Within DFT-PBE, a nanosheet of 2H-WTe$_2$ (2-layer) is found to have an electron effective mass m* of 0.46 m₀.